Computed values

Within r2SCAN shifted to the HSE06 gap, BaSrHgSn (F-43m, No. 216) is found to have an α at 589 nm (direct transitions only) of 64 per μm and an ideal solar conversion efficiency of a 0.5 micron thick PV cell without phonon-assisted absorption of 8.2 %.
Ga7AlAs8 (F-43m, No. 216) was studied in r2SCAN shifted to the HSE06 gap, where its α at 589 nm (direct transitions only) equals 3.7 per μm and its ideal solar conversion efficiency of a 0.5 micron thick PV cell without phonon-assisted absorption equals 29.5 %.
Cs3Bi (Fm-3m) was studied in r2SCAN+rVV10 shifted to the HSE06 gap, where its α at 589 nm (direct transitions only) equals 26 per μm and its ideal solar conversion efficiency of a 0.5 micron thick PV cell without phonon-assisted absorption equals 19.3 %.
Within r2SCAN shifted to the HSE06 gap, PdSnS (P213, No. 198) is found to have an α at 589 nm (direct transitions only) of 46 per μm and an ideal solar conversion efficiency of a 0.5 micron thick PV cell without phonon-assisted absorption of 6.0 %.
K2GaNpO6 (Fm-3m) was studied in r2SCAN shifted to the HSE06 gap, where its α at 589 nm (direct transitions only) equals 0.00 per μm and its ideal solar conversion efficiency of a 0.5 micron thick PV cell without phonon-assisted absorption equals 2.3 %.
Within r2SCAN+rVV10 shifted to the HSE06 gap, CsPaPo3 (Pm-3m, No. 221) is found to have an α at 589 nm (direct transitions only) of 17 per μm and an ideal solar conversion efficiency of a 0.5 micron thick PV cell without phonon-assisted absorption of 19.5 %.
Within r2SCAN shifted to the HSE06 gap with spin–orbit coupling, half-Heusler YNiBi (F-43m, No. 216) is found to have an α at 589 nm (direct transitions only) of 45 per μm and an ideal solar conversion efficiency of a 0.5 micron thick PV cell without phonon-assisted absorption of 1.0 %.
YRhTe (F-43m) was studied in r2SCAN shifted to the HSE06 gap, where its α at 589 nm (direct transitions only) equals 22 per μm and its ideal solar conversion efficiency of a 0.5 micron thick PV cell without phonon-assisted absorption equals 27.6 %.
TcSeS (F-43m, No. 216) was studied in r2SCAN shifted to the HSE06 gap, where its α at 589 nm (direct transitions only) equals 33 per μm and its ideal solar conversion efficiency of a 0.5 micron thick PV cell without phonon-assisted absorption equals 15.7 %.
Within r2SCAN+U shifted to the HSE06 gap, Ba2TaMoO6 (Fm-3m, No. 225) is found to have an α at 589 nm (direct transitions only) of 0.026 per μm and an ideal solar conversion efficiency of a 0.5 micron thick PV cell without phonon-assisted absorption of 3.3 %.
In7AlSb8 (F-43m, No. 216) was studied in r2SCAN+rVV10 shifted to the HSE06 gap, where its α at 589 nm (direct transitions only) equals 38 per μm and its ideal solar conversion efficiency of a 0.5 micron thick PV cell without phonon-assisted absorption equals 17.0 %.
Within r2SCAN+U shifted to the HSE06 gap, Ra2UPuO6 (Fm-3m) is found to have an α at 589 nm (direct transitions only) of 0.00 per μm and an ideal solar conversion efficiency of a 0.5 micron thick PV cell without phonon-assisted absorption of 7.8 %.
Within r2SCAN shifted to the HSE06 gap, Ba2MgRhO6 (Fm-3m, No. 225) is found to have an α at 589 nm (direct transitions only) of 39 per μm and an ideal solar conversion efficiency of a 0.5 micron thick PV cell without phonon-assisted absorption of 22.3 %.
Within r2SCAN+rVV10 shifted to the HSE06 gap, Cd3BeSe4 (P-43m, No. 215) is found to have an α at 589 nm (direct transitions only) of 0.00 per μm and an ideal solar conversion efficiency of a 0.5 micron thick PV cell without phonon-assisted absorption of 19.3 %.
Within r2SCAN shifted to the HSE06 gap, GaAl3P4 (P-43m, No. 215) is found to have an α at 589 nm (direct transitions only) of 0.00 per μm and an ideal solar conversion efficiency of a 0.5 micron thick PV cell without phonon-assisted absorption of 8.3 %.
Within r2SCAN shifted to the HSE06 gap, Fe2TiSi (Fm-3m) is found to have an α at 589 nm (direct transitions only) of 1.2 per μm and an ideal solar conversion efficiency of a 0.5 micron thick PV cell without phonon-assisted absorption of 18.4 %.
Within r2SCAN shifted to the HSE06 gap with spin–orbit coupling, Zn3BeTe4 (P-43m) is found to have an α at 589 nm (direct transitions only) of 0.00 per μm and an ideal solar conversion efficiency of a 0.5 micron thick PV cell without phonon-assisted absorption of 9.8 %.
CoAsS (P213) was studied in r2SCAN shifted to the HSE06 gap, where its α at 589 nm (direct transitions only) equals 1.4 per μm and its ideal solar conversion efficiency of a 0.5 micron thick PV cell without phonon-assisted absorption equals 16.6 %.
Within r2SCAN shifted to the HSE06 gap, TmNiBi (F-43m) is found to have an α at 589 nm (direct transitions only) of 44 per μm and an ideal solar conversion efficiency of a 0.5 micron thick PV cell without phonon-assisted absorption of 2.1 %.
Within r2SCAN shifted to the HSE06 gap, La4CuAl3O12 (Im-3m, No. 229) is found to have an α at 589 nm (direct transitions only) of 0.00 per μm and an ideal solar conversion efficiency of a 0.5 micron thick PV cell without phonon-assisted absorption of 7.7 %.
Within r2SCAN+rVV10 shifted to the HSE06 gap, TlI (Fm-3m) is found to have an α at 589 nm (direct transitions only) of 0.00 per μm and an ideal solar conversion efficiency of a 0.5 micron thick PV cell without phonon-assisted absorption of 8.6 %.
Within r2SCAN shifted to the HSE06 gap, SrCaSi (F-43m) is found to have an α at 589 nm (direct transitions only) of 11 per μm and an ideal solar conversion efficiency of a 0.5 micron thick PV cell without phonon-assisted absorption of 29.8 %.
Tl5AsBr8 (F-43m, No. 216) was studied in r2SCAN+rVV10 shifted to the HSE06 gap, where its α at 589 nm (direct transitions only) equals 0.00 per μm and its ideal solar conversion efficiency of a 0.5 micron thick PV cell without phonon-assisted absorption equals 8.5 %.
NbRuCuSn (F-43m, No. 216) was studied in r2SCAN shifted to the HSE06 gap, where its α at 589 nm (direct transitions only) equals 79 per μm and its ideal solar conversion efficiency of a 0.5 micron thick PV cell without phonon-assisted absorption equals 9.3 %.